bare W(110) versus amorphous SiO2 with 4.1 OH per nm², initial uptake of tricarbonyl(trimethylenemethane)ruthenium after the inhibitor 3-hexyne (100 Pa; a full layer wherever it stays), precursor at 10 Pa
functional: transition-state theory on r²SCAN+rVV10 (no better than guessing on published processes)
remark: this method missed its lab check on sticking probabilities; first steps on ideal surfaces, not a film's selectivity; one patch of a glass that a learned potential made; the reference surface relaxed to a lower form; the slab has a lower form; this approach missed its lab check on selectivity; uptake on W(110) is rough
log10 of the uptake rate on W(110) over that on SiO2 (150 °C): -25.8